Simulation summary

PBEsol (partly with r²SCAN force constants) + T-matrix and Boltzmann transport gives Cl replacing C (Cl_C) in 3C-silicon carbide (charge state +3, free-carrier scattering neglected, defect concentration 1 × 10²⁰ cm⁻³) (remark: the same calculation in r2SCAN missed its lab check on dopants that give free carriers; the defect's scattering is probably a little low; from a small supercell, whose images affect the defect strongly) a mean phonon scattering rate at 2 THz due solely to defect-induced IFC changes of 0.14 ns⁻¹, a mean phonon scattering rate at 3 THz due solely to defect-induced IFC changes of 0.80 ns⁻¹, a mean phonon scattering rate at 4 THz due solely to defect-induced IFC changes of 3.3 ns⁻¹, a mean phonon scattering rate at 6 THz due solely to defect-induced IFC changes of 50 ns⁻¹, a mean phonon scattering rate at 8 THz due solely to defect-induced IFC changes of 140 ns⁻¹ and a mean phonon scattering rate at 12 THz due solely to defect-induced IFC changes of 81 ns⁻¹.